First-principles data

With ωB97X-D3(BJ), we obtain for gaseous BH3(NMe3)⁺ (doublet, cation of: trihydrido(trimethylamine)boron) a length of the shortest bond between central B and ligand H of 1.183 Å, a longest B–H distance from the central atom to a ligand of 1.278 Å, an interatomic distance d(B-N) of 1.540 Å, a minimum bond angle θ(H–B–H) of 55 °, a maximum H-B-H angle of 118 ° and a narrowest H–B–N angle of 114 °.
With ωB97X-D3(BJ), we obtain for gaseous BH3(PMe3)⁺ (doublet, cation of: trihydrido(trimethylphosphine)boron) a length of the shortest bond between central B and ligand H of 1.185 Å, a longest B–H distance from the central atom to a ligand of 1.286 Å, an interatomic distance d(B-P) of 1.906 Å, a minimum bond angle θ(H–B–H) of 48 °, a maximum H-B-H angle of 116 ° and a narrowest H–B–P angle of 115 °.
With ωB97X-D3(BJ), we obtain for gaseous BH3(PH3)⁺ (doublet, cation of: trihydrido(phosphine)boron) a length of the shortest bond between central B and ligand H of 1.178 Å, a longest B–H distance from the central atom to a ligand of 1.283 Å, an interatomic distance d(B-P) of 1.909 Å, a minimum bond angle θ(H–B–H) of 48 °, a maximum H-B-H angle of 118 ° and a narrowest H–B–P angle of 114 °.
Calculations on gaseous BH3⁺ (doublet, cation of: borane) with ωB97X-D3(BJ) yield a length of the shortest bond between central B and ligand H of 1.174 Å, a longest B–H distance from the central atom to a ligand of 1.278 Å, a minimum bond angle θ(H–B–H) of 70 ° and a maximum H-B-H angle of 145 °.